DFT results

compound; space group; system; theory; remark; result
Ge2 N10 Ti7; P-3m1; -; r²SCAN; -; "mass density 5.31 g/cm³; formation energy ΔEcp relative to the most competing phases 37 meV/atom; cohesive energy of the solid 6.12 eV/atom; density of states at the Fermi energy 0.30 per eV per atom"
C7 S8 V4; P-3; wavelength: 555, thickness: 200; r²SCAN; only rough, in a semimetal; principal plasma energy ratio ħω_p,mid/ħω_p,max 1
Cd2 Ga1 Li1 Mg4; I4/mcm; -; r²SCAN; -; "formation energy ΔEcp relative to the most competing phases 41 meV/atom; density of states at the Fermi energy 0.34 per eV per atom"
Mo2 O9 Sb1 Y1; C2/c; -; a photodiode's simulation (drift-diffusion, with HSE06's gap and AMSET on r2SCAN's bands); -; "PD bandwidth 0.22 GHz; efficiency-bandwidth product 0.22 GHz; saturation photocurrent per unit area 17.1 A/cm²; QE at 248 nm 100 %"
Ge1 Ni3 O8; R-3m; temperature: 300; r²SCAN; -; "r2SCAN Boltzmann-transport lattice thermal conductivity κl along the best-conducting direction at room temperature 61.42 W m-1 K-1; average LTC at room temperature excluding isotope scattering, from r2SCAN Boltzmann transport calculations 60.01 W m-1 K-1; four-phonon (4ph) share of scattering among the phonons responsible for heat transport at room temperature from the Peierls–Boltzmann equation in r2SCAN 2.0 %; cutoff MFP giving half of the total lattice thermal conductivity at room temperature by the BTE with the r2SCAN meta-GGA 153.6 nm; BTE-calculated LTC along the a axis at room temperature using r2SCAN 53.30 W m-1 K-1; κL along b at room temperature (r2SCAN, phonon BTE) 53.30 W m-1 K-1"
Co2 Fe5 Ni1; P4/mmm; -; r²SCAN; -; volume 11.5 Å³ per atom
YWN3; C2/c; -; HSE06; -; calculated Eg (direct) 3.54 eV
Ni1 O5 Pd4; Ama2; -; r2SCAN+U; -; ferromagnetic stabilization energy relative to the lowest competing magnetic order -5 meV per magnetic atom
Ag1 Co1 Ni1 O4; P21; temperature: 300; Boltzmann equation in the hybrid HSE06; relaxed again into space group Pbcm; "average κL at room temperature (HSE06, BTE) 45.84 W m-1 K-1; lattice contribution to the thermal conductivity at room temperature, minimized over direction (Boltzmann equation, HSE06 hybrid functional) 10.69 W m-1 K-1; ratio of maximum to minimum directional lattice thermal conductivity at room temperature from the Boltzmann transport equation with HSE06 6.15; phonon ⟨Γ/ω⟩ at room temperature (HSE06, BTE) 1.33 %; fractional contribution of the wave-like channel to κph at room temperature (BTE, HSE06 force constants) 1.03 %"
Hf1 S8 Sn4 Ta3; P63/mmc; -; r2SCAN+rVV10; -; total magnetic moment per atom 0.00 μB per atom
monoclinic strontium chromate; -; -; r²SCAN; -; compression modulus 61 GPa
BiSbSe4; Cm; temperature: 600, bands: hse06, carriers: electrons, doping: 19; AMSET without the carriers' screening of phonons (r2SCAN's bands fitted to HSE06's, with spin-orbit coupling); -; "μn at 600 K from AMSET 19 cm²/Vs; electron mobility μe at 600 K along the second-highest-mobility axis (AMSET) 13 cm²/Vs; fraction of electron scattering due to polar phonons in the pure crystal at 600 K 93 %; intrinsic electron–polar-phonon scattering rate at 600 K 168.0 per ps; AMSET carrier mobility at an n-type doping level of 10¹⁹ cm⁻³ and T = 600 K 19 cm²/Vs; AMSET n-type conductivity at 600 K for n = 10¹⁹ cm⁻³ 30 S/cm"
MgZnWO4F2; P2/c; -; r2SCANh; -; ΔEf -2.70 eV/atom
YScO2(O2); Cm; -; the Bethe-Salpeter equation (on r2SCAN's bands, from G0W0's gap); -; calculated optical gap (first bright exciton, based on the G₀W₀ band gap) 5.09 eV
C2 Ca2 Re1; Pnma; -; PBEsol; -; total magnetic moment per atom 0.00 μB per atom
BaCdZnAs2; Pnma; -; HSE06+D3; -; ΔEf -0.79 eV/atom
Fe1 O3 Sb1; Cmc21; -; a switching path (energies and Berry phases in r2SCAN+U); -; theoretical polarization switching field 40.4 MV/cm
Ca2 Ge1 Se3 (10-13) surface; P-3m1; -; r2SCAN+rVV10; -; specific surface energy 0.47 J/m^2
Ti2MnCo3Sb3; Imm2; -; r²SCAN; the magnetic order is undecided; total magnetic moment per atom 0.33 μB per atom
Al16 O31 Zn8; R3m; -; r²SCAN; -; calculated electronic band gap 3.49 eV
Be2 Pd1; R-3m; spin-orbit: if heavy; linear response in r2SCAN; -; electron-phonon coupling strength 0.41
C4 Si1 Ti6; Cmcm; -; r²SCAN; -; ΔEf -0.95 eV/atom
Gd2Ge2O7 (gadolinium pyrogermanate); P1; -; HSE06, on the structure from r2SCAN; -; high-frequency dielectric constant (HSE06) 3.53
Ag1 Lu1 Mg1 Te3; P63mc; temperature: 600, bands: hse06, carriers: electrons, doping: 19; phonons at Γ and the response to a field (r2SCAN); -; "low-frequency dielectric constant used as input to AMSET 12.7; effective polar-optical-phonon (POP) energy 19 meV"
Al6 Mg5 O14; R3; -; HSE06; -; calculated electronic band gap 6.82 eV
ordered Mg0.5Cd0.5P2; F222; -; r2SCAN+rVV10; -; "G-modulus 26 GPa; Young modulus 67 GPa"
Br4 Cl6 Cs4 Mg3; Cmce; -; r²SCAN; -; total magnetic moment per atom 0.00 μB per atom
Al1 Co1 Ga4; I4/mcm; -; r²SCAN; -; "absolute ratio of negative- to positive-Grüneisen mode contributions to thermal expansion at room temperature, calculated with r²SCAN 0.00 %; fully quasi-harmonic mean linear thermal expansivity at room temperature computed with r2SCAN 17.6 ppm/K; abs(mean αL(300–1000 K) − 8 × 10⁻⁶/K) by r²SCAN 8.6 ppm/K"
O3 Sr1 Tc1; Imma; -; r2SCAN with the gap of HSE06, with independent particles; -; "extinction coefficient k of the film at 365 nm 1.50; refractive index n of the film at 365 nm 3.64"
N7 Sc8; Fm-3m; -; r²SCAN; -; compression modulus 190 GPa
NaLaAl4Si4; P4/mmm; -; r²SCAN; -; total magnetic moment per atom 0.00 μB per atom
Mg1 O6 Sr2 Te1; R-3; -; G0W0 from r2SCAN (with r2SCAN's spin-orbit coupling added); -; "calculated minimum direct band gap (G0W0+SOC) 5.66 eV; calculated Eg,dir − Eg (G0W0+SOC) 0.02 eV"